First-principles data

Formula; Symmetry; System; Theory; Remark; Work function φ [eV]
RuCu₂Al₆; P-3m1, No. 164; (10-11) facet, 9.9-Å-thick slab; r2SCAN+SOC; -; 4.07
BaLa2Zn3; P4/mmm; (110) surface, 5.3 Å film; r2SCAN; -; 2.76
Ta₃V₂C₅; -; (100) film, film thickness ~9 Å, {211}-oriented with respect to the parent cubic axes, Nb in place of the outermost Ta; v2-sregTM; -; 4.06
Y₄N₃; I4/mmm, No. 139; (100) facet, 7.3-Å-thick slab; HSE06; -; 1.97
Ag₄Zn₃; I4/mmm, No. 139; (100) facet, 6.1-Å-thick slab; HISS; doubtful: the cells may differ in a second way, such as a distortion that only some of them made, so their differences needn't come from the stated change; 4.17
Ti₂VSn₂S₁₀; C2/m, No. 12; sheet, 2L; LDA; -; 6.08
Cr₂As; P4/nmm, No. 129; (001) facet, 18.7-Å-thick slab; PBEsol; doubtful; 4.11
Mg₈Ag₆Sn; R-3, No. 148; (11-20) facet, 8.0-Å-thick slab; HSE06; -; 3.87
Ta4W3Mo4; C2/m; (110) surface, 8.9 Å film; r2SCAN+SOC; -; 4.51
W₅Ag₃; Immm, No. 71; (100) facet, 8.3-Å-thick slab; r2SCAN; -; 4.11
Ba₂Ag; I4/mmm, No. 139; (100) facet, 12.2-Å-thick slab; r2SCAN; -; 2.61
RhAg2Zn5; I4/mmm; (100) surface, 9.8 Å film; HSE06; -; 4.34
Sn₂HgBi₂; P-1, No. 2; (100) facet, 8.8-Å-thick slab; PBEsol; -; 4.29
SrPd₂InSn; P4/nmm, No. 129; (100) facet, 9.3-Å-thick slab; r2SCAN; -; 3.78
CoPt₄Zn; P4/mmm, No. 123; (110) facet, 5.8-Å-thick slab; PBEsol; -; 5.38
Ba₂IrO₃; Immm, No. 71; (010) facet, 8.0-Å-thick slab; LDA; -; 2.41
MnPd2Ga; -; (100) film, about 8 Å thick ({110} on the underlying tetragonal axes), with In for the outermost Ga; HSE06; -; 4.25
CeTeCl; -; (001) film, roughly 8 Å in thickness, outermost Te sites occupied by Se; PBEsol+SOC; -; 4.61
SrLaZn₂Si₂; P-3m1, No. 164; (11-20) facet, 6.3-Å-thick slab; WC; -; 3.26
Ti₄C₂O; C2/m, No. 12; (001) facet, 4.6-Å-thick slab; r2SCAN; -; 4.69
Sc₂Sb; -; (101) film, roughly 7 Å in thickness, outermost Sc sites occupied by Y; HSE06; -; 3.09
MgTaRh₂; I4/mmm, No. 139; (100) facet, 8.4-Å-thick slab; vdW-DF3-opt2; -; 4.58
ZrTaSnSe₆; Cm, No. 8; sheet, 2L; r2SCAN; doubtful; 5.38
B27-titanium monoboride; -; (110) facet, 6.8-Å-thick slab; MVS; -; 3.87